## barium indium oxide BaIn2O4 (space group P21/m)
r2SCAN results
average on-site harmonic force constant for barium: 103 N/m
average on-site harmonic force constant for indium: 262 N/m
average on-site harmonic force constant for oxygen: 150 N/m

## Li2SO4·H2O (space group P21)
r2SCAN results
average on-site harmonic force constant for lithium: 78 N/m
average on-site harmonic force constant for hydrogen: 277 N/m
average on-site harmonic force constant for sulfur: 1275 N/m
average on-site harmonic force constant for oxygen: 414 N/m

## zirconium cobalt phosphide ZrCoP (space group Pnma)
r2SCAN results
average on-site harmonic force constant for zirconium: 231 N/m
average on-site harmonic force constant for cobalt: 155 N/m
average on-site harmonic force constant for phosphorus: 219 N/m

## praseodymium phosphate (PrPO4) (space group P21/c)
r2SCAN results
average on-site harmonic force constant for praseodymium: 203 N/m
average on-site harmonic force constant for phosphorus: 1014 N/m
average on-site harmonic force constant for oxygen: 334 N/m

## Rb2SnSbH (space group P21/m)
r²SCAN+rVV10 results
average on-site harmonic force constant for rubidium: 26 N/m
average on-site harmonic force constant for tin: 118 N/m
average on-site harmonic force constant for antimony: 77 N/m
average on-site harmonic force constant for hydrogen: 53 N/m

## Ti-Ru-Rh-Al compound TiRuRhAl (space group F-43m)
r2SCAN results
average on-site harmonic force constant for titanium: 200 N/m
average on-site harmonic force constant for ruthenium: 241 N/m
average on-site harmonic force constant for rhodium: 220 N/m
average on-site harmonic force constant for aluminum: 159 N/m

## manganese aluminum chromium selenide MnAlCr2Se6 (space group R3)
r2SCAN results
average on-site harmonic force constant for manganese: 108 N/m
average on-site harmonic force constant for aluminum: 91 N/m
average on-site harmonic force constant for chromium: 142 N/m
average on-site harmonic force constant for selenium: 114 N/m

## SrGaAsO (space group P63mc)
r2SCAN results
average on-site harmonic force constant for strontium: 105 N/m
average on-site harmonic force constant for gallium: 194 N/m
average on-site harmonic force constant for arsenic: 137 N/m
average on-site harmonic force constant for oxygen: 158 N/m